Calculated properties

- Sn<sub>2</sub>CaSrO<sub>6</sub> (space group P4/mmm): PW91 calculated lowest direct band-gap energy E<sub>dir</sub> 1.789 eV
- ZrSiO4 (space group Cmmm): GW (G0W0@PBE) calculated lowest direct band-gap energy E<sub>dir</sub> 3.097 eV